Simulation summary

## Rh5Pd (#123)
rSCAN results
computed E_gap: 0.00 eV

## NbCo2Ni (#123)
r2SCAN results
computed E_gap: 0.00 eV

## wurtzite BeS (P63mc), +1.5% biaxial strain in the (11-20) plane
HSE06 results
computed E_gap: 4.62 eV
measured: unstrained BeS (F-43m): band gap = 5.5 eV

## chlorine azide (N3Cl) (#36)
QSGW results
computed E_gap: 6.97 eV

## Ru2PtNi (#65), (100) biaxial strain, ε = +1.6%
HSE06 results
computed E_gap: 0.00 eV

## Pt2Te (#194), uniaxial strain ε = +1.5% along [1-100]
HSE06 results
computed E_gap: 0.00 eV

## YIn2GaN4 (#6)
r2SCAN results
computed E_gap: 1.01 eV

## ZrRuGa (#189)
PBEsol+DMFT results
computed E_gap: 0.00 eV